Calculated properties

With r²SCAN, we obtain for Hf2RhPd3 (space group P4mm, No. 99) a ΔEf of -0.79 eV/atom.

With HSE, we obtain for Li2MgF4 (space group Cmmm) a ΔEf of -3.28 eV/atom.

Calculations on Pb2CuFeO3S (space group P4/nmm, No. 129) with GGA-PBEsol yield a ΔEf of -0.89 eV/atom.

With optPBE-vdW, we obtain for YLuCu4O8 (space group I-4, No. 82) (remark: doubtful: it includes the strain energy of another functional's geometry) a ΔEf of -1.87 eV/atom.